r²SCAN gives neutral indium on the yttrium site in trigonal In5 Pd1 Y3 (P31m, trigonal) (cell size N_atoms = 27) a DOS within ~0.4 eV of EF of 0.344 states/eV per atom.
HSE gives substitutional lithium on the palladium site in hexagonal Au3 Ga2 Pd3 (P-62m, hexagonal) (1 out of 9) a substitution energy of 0.1 eV.
PBEsol+DMFT gives CoMoAs2 (P63/mmc) a long-time d-shell moment in the paramagnet (maximum over sites) of 0.108 μ_B, a maximum equal-time d-shell moment of 1.758 μ_B and a mass enhancement factor of 1.216.
DFT-LDA predicts that the (110) surface of tetragonal Ni2 V1 Zn1 (P4/mmm, tetragonal) (5.4 Å thick film) has a DOS within ~0.2 eV of EF of 0.828 states/eV per atom.
rev-vdW-DF2 gives monoclinic Hf2 S1 Se9 Zr3 (Cm, monoclinic) an atomic volume of 25 Å³ per atom.
GGA-PBEsol gives substitutional zinc on the aluminum site (next to 6 Al, 1 Cu, 1 Pt and 4 W) in orthorhombic Al10 Cu1 Pt1 W4 (Fmmm, orthorhombic) (1 out of 20) a DOS within ~0.4 eV of EF of 0.397 states/eV per atom.
GGA-PBEsol gives monoclinic Ag1 Al4 Ti3 (P2/m, monoclinic) a bulk modulus B0 of 118 GPa.
HSEsol predicts that the (110) surface of cubic Fr2 Se1 (Fm-3m, cubic) (11.9 Å thick film) has a computed minimum direct energy gap of 1.927 eV.
rev-vdW-DF2 gives the (100) surface of monoclinic Ca2 Ge1 Pd2 (C2/c, monoclinic) (9.4 Å thick film) a workfunction of 2.9 eV.
r²SCAN+SOC predicts that the (110) surface of tetragonal Ag1 Au1 Pt1 Zn1 (P4mm, tetragonal) (4.1 Å thick film) has a workfunction of 4.8 eV.
GGA-PBEsol predicts that monoclinic Cu3 Mg2 Si4 Sr2 Zn1 (Cm, monoclinic) has a density of 4.511 g cm⁻³, an average nearest-neighbor distance of 2.577 Å, a cell parameter a of 16.26 Å, a b-axis length of 4.152 Å, a lattice parameter c of 7.201 Å and a ∠(a, c) of the conventional cell of 116.2 deg.
GGA-PBEsol gives tetragonal Hf3 Mg4 Ni8 Zr1 (I4/mmm, tetragonal) an enthalpy of formation of -0.3 eV per atom.
PET-OMat-S (machine-learned potential) predicts that substitutional gallium on the gold site (site 2 of 4) in trigonal Ag1 Au4 Cu2 Sn5 (P3m1, trigonal) (1 out of 12) has a substitution energy of 0.7 eV.
r²SCAN+D3(BJ) predicts that a sheet of Nb7S12 (C2/m) (1 layer) has an enthalpy of formation of -1.3 eV per atom.
r²SCAN+SOC gives the (001) surface of orthorhombic Ge1 Nb1 Pt1 (Pnma, orthorhombic) (3.7 Å thick film) a workfunction of 4.3 eV.
PBEsol+SOC gives substitutional silver on the calcium site in brownmillerite Ca2Al2O5 (1 out of 8) a total magnetic moment per cell of 0.996 μ_B, a maximum spin magnetic moment on a single atom of 0.358 μ_B and a largest orbital moment magnitude on any atom of 0.102 μ_B.
HSE03 predicts that the (10-10) surface of hexagonal Ca3 Cu1 In3 Si2 (P-62m, hexagonal) (6.2 Å thick film) has a DOS within ~0.2 eV of EF of 0.676 states/eV per atom.
r²SCAN gives HfZr2NbN4 (R-3m) a DOS within ~0.2 eV of EF of 0.345 states/eV per atom.
GGA-PBEsol gives Bi substituting for Te (next to 1 Cd and 3 Hg) in Cd2HgZnTe4 (R3m) (1 in 16) (remark: doubtful: the moment doesn't fit the electron count, so bands are partly filled on this k-mesh) a computed energy separation between the highest filled and lowest empty states of 0.000 eV.
vdW-DF2 gives trigonal Co1 Ni1 Pd1 Si6 (P3m1, trigonal) (remark: doubtful) a DOS within ~0.4 eV of EF of 0.216 states/eV per atom.
GGA-PBEsol gives the (10-10) surface of trigonal Mg1 Pd3 Sc2 (P-3m1, trigonal) (11.9 Å thick film) a workfunction of 3.6 eV.
r²SCAN gives the (100) surface of monoclinic Pd7 Ti3 (C2/m, monoclinic) (6.9 Å thick film) an average nearest-neighbor distance of 2.576 Å, a distance between the top and bottom atomic planes of the slab of 5.239 Å and a smallest interatomic separation of 2.501 Å.
GGA-PBEsol predicts that a (11-20) surface slab of Au1 Fe1 Pt2 (roughly 8 angstroms thick) has a DOS within ~0.2 eV of EF of 0.746 states/eV per atom, a near-EF spin polarization of -39.26 % and a maximum spin magnetic moment on a single atom of 3.131 μ_B.
r²SCAN+D3(BJ) gives substitutional arsenic on the selenium site (site 3 of 10) in a sheet of Hf2 Pt1 Se10 Sn2 (5% As substitution) a workfunction of 5.8 eV.
r²SCAN gives the (100) surface of tetragonal Al2 Ga1 Mn1 (I4/mmm, tetragonal) (7.5 Å thick film) a workfunction of 4.6 eV.
PET-OMAD-S (machine-learned potential) predicts that monoclinic Ag2 Al3 Au1 La12 Zn6 (C2/m, monoclinic) (remark: doubtful: this method may have relaxed the cell to another structure than the given one) has a Γ-point frequency of the computational cell's topmost phonon branch of 219.3 1/cm and a mixing energy relative to La4AgZn2Al and La4AuZn2Al in the C2/m structure of 0.224 meV/atom.
PET-OMat-S (machine-learned potential) gives orthorhombic Ag6 Au5 Zn1 (Immm, orthorhombic) an atomic volume of 18 Å³ per atom.
PBEsol+DMFT predicts that orthorhombic Cu2 O3 Sr1 (Cmmm, orthorhombic) has a long-time d-shell moment in the paramagnet (maximum over sites) of 0.793 μ_B and a maximum equal-time d-shell moment of 0.920 μ_B.
r²SCAN gives rhombohedral Al3 Sc2 Zn1 (R-3m, rhombohedral) a cell parameter a of 5.343 Å and a lattice parameter c of 12.79 Å.
GGA-PBEsol gives substitutional sulfur on the nitrogen site (next to 2 Hf, 2 Ta and 2 Zr) in monoclinic Hf1 N6 Ta2 Zr3 (Cm, monoclinic) (1 out of 18) a substitution energy of 2.8 eV.
rev-vdW-DF2 gives the (010) surface of orthorhombic Rh5 V1 (Cmmm, orthorhombic) (22.5 Å thick film) (remark: doubtful: it includes the strain energy of another functional's geometry) a surface formation energy of 2.5 J m⁻².
r²SCAN predicts that monoclinic Al1 In1 Se2 (C2/m, monoclinic) has a computed energy band gap of 0.0 eV.